Task: estimate the r²SCAN result for orthorhombic Y3TiN4 (Cmmm).
Answer: mass per unit volume 5.841 g/cm^3, average nearest-neighbor distance 2.301 Å, lattice parameter a 6.700 Å, lattice parameter b 9.417 Å, c lattice constant 3.340 Å and ⟨dNN⟩ (Ti site, 6-fold coordination) 2.259 Å

Q: What does r²SCAN give for tetragonal Au2ZnAsS4 (I-42m)?
A: The mass per unit volume is 6.274 g/cm^3, the average nearest-neighbor distance is 2.390 Å, the lattice parameter a is 5.496 Å, the c lattice constant is 11.61 Å and the ⟨dNN⟩ (Au site, 4-fold coordination) is 2.479 Å.